Compound & Space group & System & Theory & Remark & Substitution energy [eV] \\
\hline
MgSiO3 perovskite & - & bromine substitutional on oxygen (Br_O) (4-fold site), 1 out of 24 & vdW-DF2 & doubtful: it includes the strain energy of another functional's geometry & 10.64 \\
GaAl2N2As & P3m1 & Cd substituting for Al (site 3 of 4), 1 in 16 & optB86b-vdW & doubtful: it includes the strain energy of another functional's geometry & 2.04 \\
Ca2 Cu4 Mg1 Si3 & C222, No. 21 & lanthanum substitutional on calcium (La_Ca), 1 out of 6 & r²SCAN+SOC & doubtful: it includes the strain energy of another functional's geometry & -0.77 \\
hexagonal Ta2N & P-31m, No. 162 & cadmium substitutional on tantalum (Cd_Ta), 1 out of 18 & PBEsol & - & 3.34 \\
Al1 Au1 Y1 & Pnma, No. 62 & cadmium substitutional on gold (Cd_Au), 1 out of 8 & PET-OMat-S (machine-learned potential) & - & 1.45 \\
stannite-type Cu2ZnGeS4 & - & gallium substitutional on copper (Ga_Cu), 1 out of 10 & HSE06 & doubtful: it includes the strain energy of another functional's geometry & 2.28 \\
ordered Hf0.75Zr0.25S0.5Se1.5 & P3m1, No. 156 & phosphorus substitutional on sulfur (P_S) (site 1 of 2), 1 out of 8 & HSE06+D3(BJ) & doubtful: it includes the strain energy of another functional's geometry & 3.00 \\
As3 Ga7 Sb4 & Cm, No. 8 & lead substitutional on gallium (Pb_Ga) (site 5 of 7), 1 out of 21 & r2SCAN & - & 1.59 \\